[PET-MAD-S 1.6 (machine-learned potential)] LaH₂F (P6₃mc, hexagonal): mixing energy relative to LaF₃ and LaH₃ in the P63/mmc structure = 43.20 meV atom⁻¹